Calculated properties

According to r2SCAN, MgAs3P in #7 has a hole effective mass (harmonic mean over directions) of 0.309 m0, a median photon energy of the optical transitions of 4.069 eV and an alloy formation enthalpy from the P21/c parent compounds MgP4 and MgAs4 of 22.32 meV atom⁻¹.

At the HSE06 level, Pt10PbGeP2 in #139 shows a DOS within ~0.4 eV of EF of 0.291 states/eV per atom.